Calculated properties

1. Ni substituting for Cu at the Σ5 (310)[001] symmetric tilt grain boundary in fcc Cu, one Ni atom per 0.20 nm² of boundary, pulled along its normal at 0 K with the lateral lattice held, 40-site bicrystal 3.6 Å across at its narrowest with boundaries 12 Å apart, strain counted from the clean bicrystal's length, tension positive: DFT-PBEsol (remark: the boundary hardly binds this guest, so it's unlikely to reach this coverage; not fully relaxed) tensile stress at 16.5% strain 12.3 GPa, tensile stress at 18% strain 12.2 GPa, tensile stress at 21% strain 11.6 GPa, tensile stress at 24% strain 10.7 GPa